Simulation summary

r²SCAN gives Ca3Au4 (space group R-3) an average Bader charge of Ca of 1.42 e and an average Bader charge of Au of -1.07 e. r²SCAN+rVV10 gives La3InSe6 (space group Cmc21) a number of 4p electrons per selenium atom in filled states of 4.6 and a DOS-weighted average of E − E_VBM over occupied Se 4p states of -1.65 eV. r²SCAN+rVV10 gives SrCuCrTe3 (space group Cmcm) a NN Cu–Te separation of 2.58 Å, a NN Cr–Te separation of 2.82 Å and a NN Sr–Te separation of 3.35 Å. HSE06 predicts that LaYTeO6 (space group P-31c) has a computed smallest valence-to-conduction band separation at the same k-point of 5.17 eV, a computed band gap with SOC of 5.18 eV and a computed direct gap Eg,dir with spin-orbit coupling included of 5.18 eV. r²SCAN+U predicts that Cs2InV2F7 (space group I4/mmm) has a net spin moment of 0.00 Bohr magnetons per atom. r²SCAN shifted to the HSE06 gap predicts that Rb2Zn3PuF12 (space group R-3m) has an index of refraction at 589 nm for light polarized perpendicular to the c-axis of 1.54 and an index of refraction for c-polarized light (589 nm) of 1.52. GW (G0W0 from r²SCAN) gives InOF (space group Fddd) a computed smallest valence-to-conduction band separation at the same k-point of 3.73 eV, a quasiparticle weight at the valence band maximum of 0.77, a quasiparticle renormalization factor Z at the CBM of 0.85, a computed band gap with SOC of 3.73 eV and a computed direct gap Eg,dir with spin-orbit coupling included of 3.73 eV. r²SCAN+rVV10 predicts that C14H12N2O3S (space group P-1) has a formation energy from the elements of -0.17 eV per atom.